First-principles data

Formula & Case & Method & Remark & Transition level ε(+1/-1) measured down from the CBM [eV] \\
\hline
F on O's site in amorphous InGaZnO4 of low density (5.24 g/cm³) & mean over sites & HSE & a learned potential made the glass; not checked against measurements; some of its traps are shallow in r2SCAN, and may ionise in a larger cell & -0.45 \\